Fe4Co3Mn (space group Cmmm)
functional: DFT-PBEsol
near-Fermi-level density of states (DOS, window half-width ≈ 0.2 eV): 0.647 states/eV per atom
spin polarisation in the vicinity of the Fermi level: 5.64 %
maximum atom-resolved spin moment: 2.636 Bohr magnetons

NiAgGa2 (space group Amm2, #38)
functional: DFT-PBE
volume per atom: 17.3 Å^3/atom

Ca2ZrTiO6 (space group I4/m, #87)
functional: DFT-PBEsol
volume per atom: 12.0 Å^3/atom

LiNiZr2F11 (space group C2/m)
functional: PBE+U
maximum atom-resolved spin moment: 1.860 Bohr magnetons

InAl2P2As (space group Imm2, #44)
functional: GFN1-xTB (tight binding)
elastic Debye temperature θD: 323.4 K

CdSnCuO3 (space group Pmm2, #25)
functional: DFT-r2SCAN
near-Fermi-level density of states (DOS, window half-width ≈ 0.4 eV): 0.188 states/eV per atom

LuOCl (space group P4/nmm, #129)
functional: PBEsol0
calculated energy gap: 7.28 eV

Pd3Ni4 (space group R3m), spins alternating (11-20) planes
functional: DFT-PBEsol
calculated density: 10.64 g/cm³
average nearest-neighbor distance ⟨dNN⟩: 2.509 Å

BaFe4Sn2 (space group I4/mcm, #140)
functional: DFT-PBE
volume per atom: 19.4 Å^3/atom

Mg2Si (space group Fm-3m)
functional: DFT-PBEsol
calculated density: 2.016 g/cm³
average nearest-neighbor distance ⟨dNN⟩: 2.738 Å
unit-cell parameter a: 6.322 Å
mean distance d_avg of the 8 nearest atoms from the Si site: 2.738 Å
experiment: density 1.94 g/cm³ (300 K), a = 6.351 Å (β, cubic, precipitate phase in Al-Mg-Si alloys)

Ru11Co (space group Pmm2, #25)
functional: SevenNet-0 (machine-learned potential)
formation energy per atom: 0.04 eV/atom

α-quartz SiO2, (0001)-plane biaxial strain: +1.2%
functional: DFT-PBEsol
electron band mass: 0.50 m_e
experiment: SiO2 (amorphous): electron mass 0.5 m_e (film, tunnelling effective mass, thermally grown thin oxide, Fowler-Nordheim tunnelling)